Computed values

compound  symmetry  theory  cell volume per atom [Å^3/atom]
Mg3Cu4S5Se2  R3m  MACE-MPA-0 (machine-learned potential)  21.2